Computed values

| compound | symmetry | theory | result |
|---|---|---|---|
| Pt2InTe3 | P-3m1 | r2SCAN+rVV10 | NN Pt–Te separation 2.65 angstrom; NN Pt–In separation 2.81 angstrom |
| PdSnSe4 | P2/m | r2SCAN+rVV10 | NN Pd–Se separation 2.53 angstrom; NN Sn–Se separation 2.67 angstrom |
| huntite-type LuAl3(BO3)4 | - | r2SCAN meta-GGA | NN B–O separation 1.37 angstrom; NN Al–O separation 1.87 angstrom; NN Lu–O separation 2.29 angstrom |
| NbV14W | Cmmm | r2SCAN meta-GGA | V–V nearest-neighbor distance 2.55 angstrom; NN Nb–V separation 2.65 angstrom; NN V–W separation 2.65 angstrom |
| Sc2Pd4InSn | R-3m | r2SCAN meta-GGA | NN Pd–Sn separation 2.82 angstrom; NN Sc–Pd separation 2.82 angstrom; NN Pd–In separation 2.83 angstrom |
| CaAu10Bi | Pmmm | r2SCAN meta-GGA | Au–Au nearest-neighbor distance 2.76 angstrom; NN Au–Bi separation 3.21 angstrom; NN Ca–Au separation 3.22 angstrom |
| K2Sc2SnS6 | C2/m | r2SCAN+rVV10 | NN Sn–S separation 2.56 angstrom; NN Sc–S separation 2.59 angstrom; NN K–S separation 3.15 angstrom |
| Fe4Ir2AlSi | P-4m2 | r2SCAN meta-GGA | Fe–Fe nearest-neighbor distance 2.51 angstrom; NN Fe–Ir separation 2.51 angstrom; NN Ir–Si separation 2.51 angstrom; NN Fe–Al separation 2.55 angstrom |
| TaRh5Ga4 | P4/mmm | r2SCAN meta-GGA | NN Rh–Ga separation 2.56 angstrom; NN Ta–Rh separation 2.82 angstrom |
| ordered FeI2.5Br0.5 | P1 | r2SCAN+U+rVV10 | NN Fe–Br separation 2.30 angstrom; NN Fe–I separation 2.49 angstrom |
| KCrGeS3 | P21/m | r2SCAN meta-GGA | NN Ge–S separation 2.31 angstrom; NN Cr–S separation 2.38 angstrom; NN K–S separation 3.18 angstrom |
| CeRhGe | Pnma | r2SCAN meta-GGA | NN Rh–Ge separation 2.58 angstrom; NN Ce–Rh separation 2.80 angstrom |
| Rb4UBr7 | C2/m | r2SCAN+U | NN U–Br separation 2.87 angstrom; NN Rb–Br separation 3.25 angstrom |
| Tl2PbNp3S8 | R3m | r2SCAN+rVV10 | NN Np–S separation 2.65 angstrom; NN Pb–S separation 2.73 angstrom; NN Tl–S separation 2.92 angstrom |
| YZr2Ga4 | I4/mmm | r2SCAN meta-GGA | Ga–Ga nearest-neighbor distance 2.63 angstrom; NN Zr–Ga separation 2.89 angstrom; NN Y–Ga separation 2.98 angstrom |
| La3Cu8Zn | P3m1 | r2SCAN meta-GGA | Cu–Cu nearest-neighbor distance 2.51 angstrom; NN Cu–Zn separation 2.81 angstrom; NN La–Cu separation 2.92 angstrom |
| Li8Mn4O11 | P1 | r2SCAN+U | NN Mn–O separation 1.87 angstrom; NN Li–O separation 1.90 angstrom |
| Ba2SrZn6 | P6/mmm | r2SCAN meta-GGA | Zn–Zn nearest-neighbor distance 2.60 angstrom; NN Sr–Zn separation 3.44 angstrom; NN Ba–Zn separation 3.49 angstrom |
| Ca5Mg3 | I4/mcm | r2SCAN meta-GGA | Mg–Mg nearest-neighbor distance 3.09 angstrom; NN Ca–Mg separation 3.39 angstrom |
| MgCd2PuO6 | R3 | r2SCAN+U | NN Pu–O separation 2.07 angstrom; NN Mg–O separation 2.08 angstrom; NN Cd–O separation 2.21 angstrom |
| Ag2VO2(AsO4) | P-1 | r2SCAN meta-GGA | NN V–O separation 1.62 angstrom; NN As–O separation 1.68 angstrom; NN Ag–O separation 2.22 angstrom |
| U2Np3NbN6 | C2/m | r2SCAN meta-GGA | NN Nb–N separation 2.27 angstrom; NN U–N separation 2.35 angstrom; NN Np–N separation 2.46 angstrom |
| LiPt2 | Fd-3m | r2SCAN meta-GGA | Pt–Pt nearest-neighbor distance 2.61 angstrom; NN Li–Pt separation 3.06 angstrom |
| ScTaFe2 | Fm-3m | r2SCAN meta-GGA | NN Sc–Fe separation 2.66 angstrom; NN Ta–Fe separation 2.66 angstrom |
| CaRuGa5 | P4/mmm | r2SCAN meta-GGA | NN Ru–Ga separation 2.54 angstrom; Ga–Ga nearest-neighbor distance 2.65 angstrom; NN Ca–Ga separation 3.00 angstrom |
| La4RuZn2 | C2/m | r2SCAN meta-GGA | Zn–Zn nearest-neighbor distance 2.66 angstrom; NN La–Ru separation 2.69 angstrom |
| BaTcO4I | C2/m | r2SCAN+rVV10 | NN Tc–O separation 1.70 angstrom; NN Ba–O separation 2.68 angstrom; NN Ba–I separation 3.44 angstrom |
| Mn5Al | Cmmm | r2SCAN meta-GGA | Mn–Mn nearest-neighbor distance 2.63 angstrom; NN Mn–Al separation 2.67 angstrom |
| SrMnO2Cl | Cmcm | r2SCAN+U | NN Mn–O separation 1.88 angstrom; NN Sr–O separation 2.52 angstrom; NN Mn–Cl separation 2.94 angstrom |
| P4N4Br8 | P42/n | r2SCAN+rVV10 | NN P–N separation 1.58 angstrom; NN P–Br separation 2.18 angstrom |
| Na2LiCuTe2 | Ibam | r2SCAN meta-GGA | NN Cu–Te separation 2.71 angstrom; NN Li–Te separation 2.76 angstrom; NN Na–Te separation 3.16 angstrom |
| Ba8P3N | C222 | r2SCAN+rVV10 | NN Ba–N separation 2.77 angstrom; NN Ba–P separation 3.12 angstrom |